Computed values

With r2SCAN+rVV10, we obtain for BiSi2O4 (R32, no. 155) a net magnetic moment μ of 0.00 μB/atom. With r2SCAN+U, we obtain for KCo(HCO2)3 (C2/c, no. 15) (remark: the magnetic order is undecided) a net magnetic moment μ of 0.21 μB/atom. Calculations on InTaO (P1, no. 1) with DFT-r2SCAN yield a net magnetic moment μ of 0.00 μB/atom. With r2SCAN+rVV10, we obtain for MnNb4Te4 (Ibam, no. 72) a net magnetic moment μ of 0.00 μB/atom.